DFT results

Crystal & Space group & Case & experiment & Functional & Remark & Result \\
\hline
orthorhombic Ag$_2$Na$_4$SbAs & #38 & - & - & DFT-PBE & doubtful & electron effective mass m* 0.20 m_0 \\
tetragonal Sr$_2$AgO$_4$ (strontium silver oxide) & #139 & - & - & DFT (LDA) & doubtful: it includes the strain energy of another functional's geometry & formation energy -1.9 eV atom⁻¹ \\
Ta4Co2N & Fd-3m & neutral H interstitial, 28-atom cell, from the pure elements & - & DFT-r2SCAN & doubtful & ΔE$_f$ 0.2 eV \\
MgZnSn2O6 & R3 & - & - & DFT (LDA) & - & cell parameter a 5.247 Å; c-axis length 13.93 Å \\
CdZnSeTe & R3m & (11-20) surface, 6.6 Å film & - & DFT-PBE & - & mean NN distance 2.539 Å; film thickness t from the outermost nuclear positions 4.723 Å; minimum atomic pair distance r$_{min}$ 2.409 Å \\
CoP & Pnma & - & formation enthalpy = -146 kJ/mol (298 K) & DFT (LDA) & doubtful: it includes the strain energy of another functional's geometry & formation energy -0.8 eV atom⁻¹ \\
orthorhombic Ta$_3$NbO$_{10}$ (tantalum niobium oxide) & #38 & neutral V$_{Ta}$ defect (site 3 of 3), 28-atom supercell, elemental reference states & - & DFT-PBEsol & - & ΔE$_f$ 18.5 eV \\
Ge$_2$Bi$_2$InGaSe$_8$ & - & 2D slab & - & optB88-vdW & doubtful: it includes the strain energy of another functional's geometry & mixing energy relative to isostructural GeBiInSe$_4$ and GeBiGaSe$_4$ sheets 2.581 meV per atom \\
intermetallic Fe$_4$Co & - & (100)-cut slab, ~11 Å slab cut parallel to the {211} planes of the cubic parent structure & - & revPBE & - & electronic DOS in a window of about ±0.2 eV centered on the Fermi energy 0.754 states/eV per atom; spin polarization near E$_F$ -19.63 %; largest single-site spin moment (m$_{max}$) 2.726 μB \\
ferroelectric NbLiO$_3$ & - & (11$\bar{2}$0) surface plane, film 5.1 angstroms in thickness & - & DFT-PBEsol & - & ionization potential (IP) 6.4 eV \\
WC-type NbN & - & neutral V$_{N}$ defect, 36 atoms/cell & - & DFT-PBEsol & - & average outward displacement of the defect's nearest neighbors 0.011 Å; maximum host-atom displacement 0.016 Å \\
InGaAl2O6 & R3 & Zn substituting for Al (site 2 of 2), 1 in 8 & - & DFT-PBE & - & largest single-site spin moment (m$_{max}$) 0.118 μB \\
GaBSb2 & P3m1 & - & - & DFT-r2SCAN & - & electronic DOS in a window of about ±0.4 eV centered on the Fermi energy 0.080 states/eV per atom \\
monoclinic intermetallic Fe$_4$Ni$_3$ & #12 & (110) surface plane, film 7.9 angstroms in thickness & - & RPBE & - & E$_{vac}$ − E$_F$ 4.1 eV \\
β-RuP$_4$ & - & (001) surface plane, film 18.6 angstroms in thickness & - & DFT (LDA) & - & ionization potential (IP) 5.3 eV \\
monoclinic MnV$_3$Al$_2$B$_4$ (manganese vanadium aluminum boride) & #8 & - & - & DFT-PBEsol & - & V/N 10 Å³ per atom \\
TiSiC2 & P3m1 & (11-20) surface, 6.5 Å film & - & RPBE & doubtful: it includes the strain energy of another functional's geometry & surface energy σ 1.7 J m-2 \\
LuNi2Si2 & I4/mmm & neutral Lu-on-Ni antisite, under -1% of biaxial strain in the (001) plane, 25-atom cell, from the pure elements & - & MACE-MPA-0 (machine-learned potential) & - & ΔE$_f$ 2.5 eV \\
monoclinic In$_6$Se$_5$S & #8 & - & - & DFT (LDA) & - & electron effective mass m* 0.07 m_0 \\
Bi2Sb2TeSe5 & - & sheet & - & PW91 & - & ionization potential (IP) 5.4 eV \\
tetragonal intermetallic PtAu & #123 & - & - & DFT-PBEsol & doubtful & electronic DOS in a window of about ±0.4 eV centered on the Fermi energy 0.806 states/eV per atom \\
orthorhombic Zr$_3$VO$_8$ (zirconium vanadium oxide) & #71 & (001) surface plane, film 3.4 angstroms in thickness & - & DFT-PBE & - & calculated band gap 0.0 eV \\
tetragonal TiSiO$_4$ & #109 & - & - & DFT-PBE & doubtful: it includes the strain energy of another functional's geometry & mixing energy relative to TiO$_2$ and SiO$_2$ in the P42/mnm structure 74.52 meV per atom \\
monoclinic Pt$_6$CoPdSi$_8$ (platinum cobalt palladium silicide) & #6 & - & - & SevenNet-0 (machine-learned potential) & - & V/N 15 Å³ per atom \\